Computed values

rVV10 run on CrTlO2Cl2 [No. 25], spin polarization neglected finished: energy relative to the FM-initialized state = 187.0 meV per Cr atom